First-principles data

Q: What does r²SCAN give for AsSe [Cmcm]?
A: The intermediate-to-maximum principal plasma frequency ratio is 0.93, the solar absorptance of a flat surface is 17 %, the light transmittance τv of a layer of thickness 10 nm under daylight illumination is 33 %, the plasmonic quality factor −ε1/ε2 at 633 nm is 4.55, the R(633 nm) is 83 % and the ΔR between polarizations at 633 nm is 34 points.

Q: What does linear response in r2SCAN give for Ti3NbC2N2 [R-3m] (spin-orbit: if heavy)?
A: The total EPC strength is 0.67.

Q: What does r²SCAN give for Fe2CoAs2P4 [P2_1/c] (gap: HSE06, wavelength: 248, thickness: 500)?
A: The calculated Kane energy at the minimum direct band gap is 0.00 eV.

Q: What does r²SCAN give for La3AlPo6 [Cmc2_1]?
A: The volume per atom is 39 Å³ per atom.

Task: estimate the HSE06, on the structure from r2SCAN+rVV10, of the electrons alone, at long wavelengths result for HfGe4S6 [P-1].
Answer: birefringence Δn calculated with HSE06 0.434 and index of refraction calculated with HSE06 2.965

Q: What does r2SCAN+rVV10 give for rock-salt LuBi [Fm-3m]?
A: The volume per atom is 29 Å³ per atom.

Task: estimate the r2SCAN+rVV10 result for In4P2Te3 [Imm2] (temperature: 300).
Answer: highest principal lattice thermal conductivity (LTC) at 300 K from an r2SCAN phonon BTE calculation 5.97 W/(m K), isotopically pure average lattice thermal conductivity at 300 K (r2SCAN, BTE) 3.65 W/(m K), proportion of heat-carrying phonon scattering due to four-phonon interactions in an r2SCAN BTE calculation at 300 K 22.8 %, r2SCAN BTE mean free path Λ50 at 50% thermal conductivity accumulation at 300 K 37.4 nm, κL along a at 300 K (BTE, r2SCAN) 5.97 W/(m K) and BTE-calculated b-direction phonon thermal conductivity κph at 300 K in r2SCAN 2.10 W/(m K)

Q: What does Boltzmann equation in the hybrid HSE06 give for Ca2NiPdO6 [C2/m] (temperature: 300)?
A: The HSE06 lattice thermal conductivity κ_lat at 300 K, averaged over x, y and z is 23.7 W/(m K), the smallest eigenvalue of κ_lat (HSE06, phonon BTE, T = 300 K) is 13.82 W/(m K), the max-to-min anisotropy ratio of the phonon thermal conductivity at 300 K from HSE06 BTE calculations is 2.75, the average fractional linewidth Γ/ω at T = 300 K from the HSE06 phonon BTE is 0.74 % and the coherence (tunnelling) conductivity normalised to total κL at 300 K (HSE06 + BTE) is 1.35 %.

Q: What does AMSET without the carriers' screening of phonons (r2SCAN's bands fitted to HSE06's, with spin-orbit coupling) give for Co3RhSn3Ge3Te6 [R-3] (temperature: 300, bands: hse06, carriers: electrons, doping: 19)?
A: The μe (AMSET, 300 K) is 53 cm²/Vs, the μe (AMSET, 300 K, second-best axis) is 55 cm²/Vs, the relative contribution of polar optical phonons to electron scattering in the pure crystal at 300 K is 87 %, the 1/τ_POP (electrons, pure crystal, 300 K) is 25.1 per ps, the AMSET carrier mobility at an n-type doping level of 10¹⁹ cm⁻³ and T = 300 K is 39 cm²/Vs and the electrical conductivity at an electron concentration of 10¹⁹ cm⁻³ and 300 K (AMSET) is 62 S/cm.

Q: What does r2SCAN+rVV10 give for Pd2Bi [P63/mmc]?
A: The density is 12.70 g/cm³, the atomisation energy per atom is 4.03 eV atom⁻¹ and the total DOS at the Fermi energy is 0.449 per eV per atom.

Q: What does r²SCAN give for Pd2Cu3 [C2/m]?
A: The total magnetic moment per atom is 0.0 Bohr magnetons per atom.

Q: What does r²SCAN give for LiVSe2 (lithium vanadium selenide) [P6_3/mmc] (temperature: 300) (remark: without scattering by spins)?
A: The highest principal lattice thermal conductivity (LTC) at 300 K from an r2SCAN phonon BTE calculation is 9.04 W/(m K), the isotopically pure average lattice thermal conductivity at 300 K (r2SCAN, BTE) is 7.11 W/(m K), the κL along a at 300 K (BTE, r2SCAN) is 9.04 W/(m K), the BTE-calculated b-direction phonon thermal conductivity κph at 300 K in r2SCAN is 9.04 W/(m K) and the r2SCAN BTE lattice thermal conductivity along c at 300 K is 2.04 W/(m K).

Task: estimate the r2SCAN+rVV10 result for Ca2MgTe3 (calcium magnesium telluride) [R-3m].
Answer: density 4.50 g/cm³, decomposition energy ΔEd (compound minus competing phases) 28 meV atom⁻¹ and atomisation energy per atom 3.89 eV atom⁻¹

Q: What does r2SCAN+rVV10 give for zinc-blende BeTe?
A: The density is 5.06 g/cm³, the decomposition energy ΔEd (compound minus competing phases) is -461 meV atom⁻¹ and the atomisation energy per atom is 3.66 eV atom⁻¹.
Measurements on it find a density of 5.09 g/cm³ (zincblende, calculated density) and a cohesive energy of 661 kJ/mol (heats of formation).

Task: estimate the the Bethe-Salpeter equation (on r2SCAN's bands, from G0W0's gap) result for Rb5Na2Er3(IO3)F15 [P3m1] (gap: G0W0) (remark: 4f levels left out).
Answer: calculated lowest dipole-allowed excitonic transition energy (using the G_0W_0 gap) 6.08 eV

Q: What does r²SCAN give for the (11-1) face of K4ZnOS2 [P2_1/c]?
A: The surface energy is 0.3 J m-2.

Q: What does HSE give for LaZnGeH [P3m1]?
A: The volume per atom is 17 Å³ per atom.

Q: What does r2SCAN+U give for FeAu2RhO4 [R-3m] (remark: with spin-orbit coupling)?
A: The decomposition energy ΔEd (compound minus competing phases) is 48 meV atom⁻¹.

Task: estimate the r²SCAN result for rhombohedral YOF [R-3m].
Answer: density 5.23 g/cm³, decomposition energy ΔEd (compound minus competing phases) -28 meV atom⁻¹ and atomisation energy per atom 6.82 eV atom⁻¹
Experiment gives it a density of 5.23 g/cm³ (rhombohedral, powder, X-ray density, X-ray diffraction).

Q: What does Boltzmann equation in r2SCAN give for ZnGaGeN3 [C222_1] (temperature: 300)?
A: The average lattice thermal conductivity at 300 K (r2SCAN) is 71.9 W/(m K), the r2SCAN BTE phonon thermal conductivity κph in the direction of poorest heat conduction at 300 K is 66.98 W/(m K), the max-to-min anisotropy ratio of the phonon thermal conductivity at 300 K from r²SCAN BTE calculations is 1.14, the mean fractional phonon linewidth at T = 300 K from r²SCAN Boltzmann transport calculations is 0.45 % and the relative coherence contribution to the lattice thermal conductivity at 300 K (BTE, r2SCAN) is 0.59 %.

Q: What does HSE give for HfBeAs2 (hafnium beryllium arsenide) [P3m1]?
A: The calculated VBM–CBM gap is 0.0 eV.

Q: What does HSE give for CaCeN2 (calcium cerium nitride) [I4_1/amd]?
A: The calculated direct band gap is 2.23 eV.

Task: estimate the r²SCAN result for CdZn2TeBr4 [I-4m2].
Answer: decomposition energy ΔEd (compound minus competing phases) 51 meV atom⁻¹

Task: estimate the r²SCAN result for the (103) surface of LaAlO [P4/nmm].
Answer: surface energy 0.5 J m-2